Simulation summary

Crystal, Symmetry, Theory, Modulus of rigidity [GPa], Tensile modulus [GPa]
ZrTi₁₅N₁₆, Im3̄m, DFT-r2SCAN, 196, 481